compound	space group	system	theory	remark	quadrupole coupling eQVzz/h of ⁹¹Zr [MHz]	net spin on the atom (in its Voronoi cell) [electrons]
monoclinic zirconium(IV) oxide	-	Ca dopant on a Zr site (Ca_Zr), charge -1, spin 1/2, about C1 symmetry, nucleus: Zr with 7 O at 2.03 to 2.31 Å, 4.55 Å from the atom with the most spin	DD-PBE0 on HSE06 geometries	this charge is never the stable one	-24.6	0.000
ordered Hf0.5Zr0.5O2	Pc	Al–Ga complex (Al_Zr–Ga_Hf), polar orthorhombic phase, Hf and Zr in alternate (001) planes, charge -1, spin 1/2, about C1 symmetry, nucleus: Zr with 7 O at 2.01 to 2.42 Å, 2.42 Å from the atom with the most spin	DD-PBE0 on HSE06 geometries	this charge is never the stable one	-36.9	-0.009